chlorinated monoclinic HfO2(-111) surface with 2.3 terminal and 6.9 bridging Cl atoms per nm², reaction Cl* + Hf(MeCp)2Me(OMe) → OMe* + Hf(MeCp)2MeCl (Hf(MeCp)2Me(OMe) = methoxo(methyl)bis(methylcyclopentadienyl)hafnium), surface cell area 1.31 nm² by ωB97M-V//r²SCAN+rVV10 (remark: r2SCAN+rVV10 missed its lab check on barriers; includes the strain of a crowded layer) -> Ea from the adsorbed state 1.84 eV, saddle-point energy relative to the isolated reactants 0.95 eV
H-terminated Ge(100)-(2×1), one H per surface dimer atom, reaction AsH3 → AsH2* + H*, surface cell area 1.28 nm² by HSE06-D3(BJ)//r²SCAN+rVV10 (remark: r2SCAN+rVV10 missed its lab check on barriers) -> Ea from the adsorbed state 2.02 eV, saddle-point energy relative to the isolated reactants 1.66 eV
clean TiN(100) surface, reaction Ru(acac)2(CO)2 → C12H13O6Ru* + H* (by C-H scission, with the H going to the surface's N; Ru(acac)2(CO)2 = bis(acetylacetonato)dicarbonylruthenium) at a full inhibitor layer of butanethiol (bound by BuSH → C4H9S* + ½ H2; 5.6 per nm²), less one molecule per cell,, surface cell area 1.78 nm² by optB88-vdW//r²SCAN+rVV10 (remark: not checked against measurements; from a constrained structure, not a true saddle; its electronic state is in doubt; the reference layer relaxed to a lower form) -> Ea from the adsorbed state 4.91 eV
amorphous SiO2 with 4.1 OH per 100 Å² of surface, reaction C6H15Si* + H2 → C6H16Si + H* at a full inhibitor layer of butyl(dimethylamino)dimethylsilane (bound by SiMe2(nBu)(NMe2) + H* → SiC6H15* + C2H7N; 2.1 per nm²), surface cell area 1.45 nm² by r²SCAN+rVV10 (remark: this method missed its lab check on layers' densities and losses; one patch of a glass that a learned potential made; the slab has a lower form) -> Ea from the adsorbed state 2.53 eV, saddle-point energy relative to the isolated reactants 2.49 eV, adsorbed-product state energy with respect to the isolated reactants 1.21 eV, reaction energy from the separated reactants to the separated products 1.74 eV, desorption energy of the gaseous by-product 0.53 eV
β-Si3N4(0001) with 6.0 OH and 6.0 NH per nm², carrying the product of O-H* + Mo(NtBu)2(NMe2)2 → O-Mo(NtBu)2(NMe2)* + HNMe2, reaction Mo(NtBu)2(NMe2)* + H2 → MoH(NtBu)(NHtBu)(NMe2)*, surface cell area 1.50 nm² by rev-vdW-DF2//r²SCAN+rVV10 (remark: not checked against measurements; a lower path may exist; the precursor's own reaction is doubtful; the slab has a lower form) -> Ea from the adsorbed state 1.51 eV, saddle-point energy relative to the isolated reactants 1.40 eV
Co(0001) slab carrying a complete H adlayer in the fcc hollows, reaction MoO2Cl2 → MoO2Cl* + Cl*, surface cell area 0.84 nm² by rev-vdW-DF2//r²SCAN+rVV10 (remark: r2SCAN+rVV10 missed its lab check on barriers; an unconfirmed saddle) -> Ea from the adsorbed state 1.47 eV, saddle-point energy relative to the isolated reactants 1.10 eV
bare platinum(111), reaction [C5H4N]* + MoO2Cl2 → Cl* + [C5H4N]MoO2Cl* at a full inhibitor layer of pyridine (bound by pyridine → C5H4N* + ½ H2; 4.2 per nm²), surface cell area 1.67 nm² by optB88-vdW//r²SCAN+rVV10 (remark: not checked against measurements; an unconfirmed saddle; the adsorbed precursor is ionized, so this holds only at about one per cell) -> Ea from the adsorbed state 1.97 eV
silicon (100)-(2×1) surface in which every dimer carries one NH2 group and one hydrogen atom (NH2 always on the same side of the row), reaction MoO2Cl2 → MoOCl2* + O*, surface cell area 1.18 nm² by r²SCAN+rVV10 (remark: this method missed its lab check on barriers; an approximate top, which may be no true saddle; its electronic state is in doubt) -> Ea from the adsorbed state 0.67 eV, saddle-point energy relative to the isolated reactants -0.56 eV